r²SCAN+U predicts that the BaV₂(P₂O₇)₂ (010) surface (space group No. 2) (a half-occupied layer of Ba termination above O) has a specific surface energy of 0.69 J/m^2.
r²SCAN+rVV10 gives the (101) surface of BaSrMnSe3 (space group Pnma) (ending in Mn over 3 Se) a specific surface energy of 0.70 J/m^2.
r²SCAN+rVV10 gives the Ag₃BiTe₃ (101̄0) surface (space group No. 148) (Ag₃BiTe₃ termination above Ag₃BiTe₃) a specific surface energy of 0.44 J/m^2.
r²SCAN predicts that the (100) surface of SrAu3Al2 (space group Pnma) (ending in Au over Sr) has a specific surface energy of 0.90 J/m^2.
r²SCAN predicts that the Fe₂Pd₃Au (101) surface (space group No. 123) (FePd termination above PdAu) has a specific surface energy of 1.65 J/m^2.
r²SCAN predicts that the NaNd₃GeS₇ (112̄0) surface (space group No. 173) (Nd termination above S) has a specific surface energy of 0.89 J/m^2.
r²SCAN gives the La₂Si₃O₉ (0001) surface (space group No. 176) (La termination above 3 O) a specific surface energy of 1.23 J/m^2.
r²SCAN predicts that the cubic Laves phase EuRh₂ (100) surface (a half-occupied layer of Rh termination above Eu) has a specific surface energy of 1.63 J/m^2.
r²SCAN+rVV10 gives the SrAl₂Te₂Se₂ (010) surface (space group No. 66) (a half-occupied layer of Sr termination above Te) a specific surface energy of 0.40 J/m^2.
r²SCAN+rVV10 predicts that the ordered Hg₀.₅Cd₀.₅Te (112) surface (space group No. 115) (HgCdTe₂ termination above HgCdTe₂) has a specific surface energy of 0.31 J/m^2.
r²SCAN+U gives the (0001) surface of BaCe(CO3)2F (space group R-3m) (ending in half a plane of Ba over F) a specific surface energy of 0.69 J/m^2.
r²SCAN+rVV10 predicts that the Sr₂ZnBi₂ (110) surface (space group No. 72) (Sr termination above Bi) has a specific surface energy of 0.64 J/m^2.
r²SCAN predicts that the ScFeC₂ (001) surface (space group No. 129) (ScC termination above C) has a specific surface energy of 1.70 J/m^2.
r²SCAN predicts that the Ag₂ZnSiS₄ (010) surface (space group No. 7) (S termination above AgZnS) has a specific surface energy of 0.28 J/m^2.
r²SCAN gives the Mg₂Pt (110) surface (space group No. 140) (a half-occupied layer of Mg termination above Mg) a specific surface energy of 1.13 J/m^2.
r²SCAN gives the CaAl₂As₂O₇ (101̄1) surface (space group No. 155) (a half-occupied layer of Ca termination above O) a specific surface energy of 0.96 J/m^2.
r²SCAN+rVV10 predicts that the BaTe₂ (001) surface (space group No. 62) (Te termination above Ba) has a specific surface energy of 0.59 J/m^2.
r²SCAN gives the Nb₃Al₂N (100) surface (space group No. 213) (Nb termination above Al) a specific surface energy of 2.49 J/m^2.
r²SCAN predicts that the (102) surface of La2SiO5 (space group P21/c) (ending in 2 O over O) has a specific surface energy of 0.67 J/m^2.
r²SCAN+U predicts that the MnFeF₅ (112̄) surface (space group No. 15) (2 F termination above F) has a specific surface energy of 0.40 J/m^2.
r²SCAN gives the (10-1) surface of YP5 (space group P21/m) (ending in P over YP2) a specific surface energy of 0.79 J/m^2.
r²SCAN+rVV10 predicts that the wurtzite MgSe (213̄0) surface (space group No. 186) (MgSe termination above MgSe) has a specific surface energy of 0.61 J/m^2.
r²SCAN+rVV10 gives the (10-14) surface of RbTbS2 (space group R-3m) (ending in S over RbTb) a specific surface energy of 0.52 J/m^2.
r²SCAN+U gives the ZnFe₂(SeO₃)₄ (010) surface (space group No. 7) (2 O termination above Se) a specific surface energy of 0.52 J/m^2.